First-principles data

Formula, Functional, Remark, "Formation energy referenced to solid Mo and gas-phase CH4, NH3 and H2 [eV]"
Mo((CH3)3CN)2(NH2) adsorbed on Mo/N-terminated β-Mo2N(001), rev-vdW-DF2, this method missed its lab check; the program warned about an electronic state, 2.37